DFT results

* amorphous HfO2 with 6.7×10¹⁴ OH/cm², reaction [C8H17O3P]H* + HfCp(NMe2)3 → [C8H17O3P]Hf(C5H5)(NMe2)2* + HNMe2 (HfCp(NMe2)3 = (cyclopentadienyl)tris(dimethylamido)hafnium) at a full inhibitor layer of octylphosphonic acid (bound by OctPO3H2 + OH* → PC8H17O3* + H* + H2O; 5.0 per nm²), less one molecule per cell,, supercell area 1.19 nm², p_gas = 10 Pa: transition-state theory on r2SCAN+rVV10 (remark: not checked against measurements; from a constrained structure, not a true saddle; one patch of a glass that a learned potential made; the reference layer relaxed to a lower form; with estimated vibrations) Arrhenius activation energy E_a with the adsorbed state as initial state, T = 250 °C 4.72 eV, log10 of the pre-exponential factor for the reaction from the adsorbed state in s⁻¹ at 250 °C 8.1, log10 of the rate constant from the adsorbed state in s⁻¹ at 250 °C -37.4, log10 of the reaction probability per impingement at T = 250 °C -50.2
* bare Cu(111), reaction [C2H3O2]* + Ru(EtCp)(dmpd) → dmpd* + [C2H3O2]Ru(EtCp)* (Ru(EtCp)(dmpd) = (2,4-dimethylpentadienyl)(ethylcyclopentadienyl)ruthenium) at a full inhibitor layer of acetic acid (bound by AcOH → C2H3O2* + ½ H2; 6.7 per nm²), 1.48 nm² cell: optB88-vdW//r2SCAN+rVV10 (remark: not checked against measurements; a surface atom is drawn up, over an unknown barrier; from a constrained structure, not a true saddle) energy of the transition state with respect to the separated reactants 3.50 eV, E_TS − E_IS, with the adsorbed state as initial state (IS) 4.08 eV
* amorphous SiO2 with 4.1×10¹⁴ OH/cm², reaction [C2H3O2]* + Ru(acac)3 → acac* + [C2H3O2]Ru(acac)2 (Ru(acac)3 = tris(acetylacetonato)ruthenium) at a full inhibitor layer of acetic acid (bound by AcOH + OH* → C2H3O2* + H2O; 3.4 per nm²), less one molecule per cell,, supercell area 1.45 nm², p_gas = 10 Pa: transition-state theory on r2SCAN+rVV10 (remark: not checked against measurements; crowded by its periodic images; one patch of a glass that a learned potential made; the slab has a lower form; with estimated vibrations) log10 of the rate constant from the adsorbed state in s⁻¹ at 250 °C -10.7
* pristine Ru(0001), reaction [C4H9S]* + AlH3(NMe3) → H* + [C4H9S]AlH2(NMe3) (AlH3(NMe3) = trihydrido(trimethylamine)aluminium) at a full inhibitor layer of butanethiol (bound by BuSH → C4H9S* + ½ H2; 5.7 per nm²), lateral cell area: 1.57 nm²: rev-vdW-DF2//r2SCAN+rVV10 (remark: not checked against measurements; other bonds change too) ΔE, separated reactants → adsorbed products 1.11 eV, energy of the separated products relative to the separated reactants 0.84 eV
* clean (100)-oriented TiN surface, reaction Mo(CO)6 → Mo(CO)5* + CO* at a full inhibitor layer of benzenethiol (bound by PhSH → C6H5S* + ½ H2; 2.8 per nm²), supercell area 1.78 nm², p_gas = 10 Pa: transition-state theory on r2SCAN+rVV10 (remark: not checked against measurements; from a constrained structure, not a true saddle; its electronic state is in doubt; the inhibitors move aside, over an unknown barrier; with estimated vibrations) log10 of the pre-exponential factor for the reaction from the adsorbed state in s⁻¹ at 250 °C 10.6, log10 of the rate constant from the adsorbed state in s⁻¹ at 250 °C -2.0
* pristine W(110), reaction HfCl4 → HfCl3* + Cl* at a full inhibitor layer of 1-octanethiol (bound by OctSH → C8H17S* + ½ H2; 6.1 per nm²), less one molecule per cell,, lateral cell area: 1.48 nm²: rev-vdW-DF2//r2SCAN+rVV10 (remark: not checked against measurements; the inhibitors move aside, over an unknown barrier; the top may be a constrained point on the way into the layer) energy of the transition state with respect to the separated reactants 0.97 eV, ΔE_TS, inhibited minus uninhibited surface, each at its best site 3.59 eV